Calculated properties

We ran PET-OMAD-S (machine-learned potential) on C5SiSn2 [R3m, No. 160] and found that its G_VRH is 44.83 GPa, its Young's modulus (Voigt–Reuss–Hill average) is 122.2 GPa, its C11 is 206.9 GPa, its C12 is 153.4 GPa, its C13 is 69.19 GPa and its C33 is 350.4 GPa.